Calculated properties

r2SCAN molecular dynamics gives the recoil ejection of HfF from the surface of rearranged form of bare monoclinic HfO2(001), then modified (O replaced by 2 F: 11.4 per nm²) (kick along the outward normal to the group HfF as a whole with ligands that it shared with its neighbours, which has 2 Hf-O, 4 Hf-F and 1 F-Hf bonds to the surface and whose Hf lies 1.22 Å below the highest atom, 1.06 nm² cell at 0 K, one trajectory after a recoil of 20.23 eV) (remark: may be off, as the trajectory didn't conserve energy well) an ejection angle from the surface normal as the HfF4 clears the surface of 26 °, an in-plane COM kinetic energy of the outgoing HfF4 as it escapes the surface of 0.41 eV, a KE_rot + KE_vib of HfF4 as it clears the surface of 2.25 eV, a slab kinetic energy as HfF4 clears the surface of 3.33 eV and a maximum atomic displacement in the slab as the HfF4 clears the surface of 4.17 Å.